DFT results

Calculations on KYSiSe4 (P21) with r²SCAN (remark: doubtful) yield a directionally averaged hole effective mass (harmonic mean) of 1.389 m₀.
With r²SCAN, we obtain for substitutional Bi on the Ti site in delta′-dititanium nitride (1 out of 20) a substitution energy E_sub of 5.3 eV.
With r²SCAN, we obtain for a neutral Ni-on-Sn antisite (site 2 of 3) in Ni2InSn (Pmm2) (24-atom cell) a density of states N(E) averaged over approximately E_F ± 0.4 eV of 0.517 states/eV per atom, a spin polarization around the Fermi energy of -18.35 %, a net spin magnetisation per cell of 3.285 μB and a maximum local spin moment of 1.274 μB.
Calculations on an atomically thin sheet of TaMoS3Se (Pmc21) (2-layer) with HSE06+D3(BJ) yield a density of states N(E) averaged over approximately E_F ± 0.2 eV of 0.274 states/eV per atom.
Calculations on SrCoNiP2 (I-4m2) with MACE-MPA-0 (machine-learned potential) yield a G_Hill of 32.33 GPa, an isotropic Young's modulus in the Voigt–Reuss–Hill (VRH) scheme of 84.18 GPa, an elastic stiffness constant C11 of 163.9 GPa, an elastic stiffness constant C12 of 39.24 GPa, an elastic stiffness constant C13 of 55.02 GPa and an elastic stiffness constant C33 of 66.84 GPa.
With MACE-MPA-0 (machine-learned potential), we obtain for Mg2Cd2ZnTe5 (I-4m2) a bulk modulus B of 36 GPa.
Calculations on substitutional Se on the N site in AgCNS (Pnnm) (doped with 12.5% selenium) with r²SCAN yield a net spin magnetisation per cell of 1 μB and a maximum local spin moment of 0.359 μB.
With GGA-PBEsol, we obtain for a neutral vanadium-on-W antisite defect in Zr2V3W (R-3m) (24-atom supercell, referenced to the pure elements) an E_f of 0.5 eV.
Calculations on Zr8GaCo3 (P422) with MACE-MPA-0 (machine-learned potential) yield a bulk modulus B of 113 GPa.
With GGA-PBEsol, we obtain for a GdScGe(001) slab (I4/mmm) (slab thickness = 15.5 Å) a magnetic moment of 2.5 μB/atom.
Calculations on the (100) surface of Cd2Hg3Te5 (Imm2) (9.2 Å film) with GGA-PBEsol yield an ionisation energy of 5.0 eV.
Calculations on a Ga2Al2NP3(010) slab (Cm) (slab thickness = 5.5 Å) with WC yield an electron affinity (EA) of 4.7 eV.
Calculations on a neutral Al-on-Au antisite defect in Sr2Au2Al (Fdd2) (30-atom simulation cell) with r²SCAN yield a density of states N(E) averaged over approximately E_F ± 0.4 eV of 0.539 states/eV per atom.
With HSEsol, we obtain for a Nb2CuCS2(11-20) slab (P3m1) (slab thickness = 10.0 Å) a calculated VBM–CBM gap of 0.0 eV.
With GGA-PBEsol, we obtain for a neutral Sc-on-Hf antisite defect in ScHf3N2 (P-3m1) (36-atom simulation cell) a density of states N(E) averaged over approximately E_F ± 0.4 eV of 0.715 states/eV per atom.
With GGA-PBEsol, we obtain for a neutral Pd vacancy (site 1 of 5) in Y3Pd12Ag (P4/mmm) (32-atom cell, from the pure elements) an E_f of 1.8 eV.
With GGA-PBEsol, we obtain for tetragonal molybdenum digermanide a density of states N(E) averaged over approximately E_F ± 0.4 eV of 0.258 states/eV per atom.
With GGA-PBEsol, we obtain for substitutional La on the Ba site in BaAg6P2 (P4/mmm) (1 out of 4) a density of states N(E) averaged over approximately E_F ± 0.4 eV of 0.329 states/eV per atom.
Calculations on Sb substituting for Ge (site 2 of 2) in Y8Ge5S (I-4) (1 in 10) with r2SCAN+SOC (remark: doubtful: it includes the strain energy of another functional's geometry) yield a substitution energy E_sub of -0.2 eV.
With LDA, we obtain for Bi3TeS3 (Cm) a calculated VBM–CBM gap of 0.0 eV.
With GGA-PBEsol, we obtain for TiZnBi (I4/mmm) (remark: without LO-TO splitting) an ω_max(Γ) of 261 cm⁻¹.
With HSE06, we obtain for a neutral Sb-on-Sc antisite in Sc2GeSb2Te7 (P-3m1) (36-atom cell, from the pure elements) (remark: doubtful: it includes the strain energy of another functional's geometry) an E_f of 2.8 eV.
Calculations on substitutional Ge on the Ga site in La2Ag3GaAl4 (P-4m2) (1 out of 4) with HSE06 yield a density of states N(E) averaged over approximately E_F ± 0.4 eV of 0.366 states/eV per atom.
With HSE06, we obtain for a neutral vacancy on the O sublattice (site 1 of 3) in ordered Ge0.2Si0.8O2 (F222) (30-atom simulation cell) a calculated largest gap near E_F of 5.679 eV and a calculated E_gap (HOMO-LUMO) of 5.679 eV.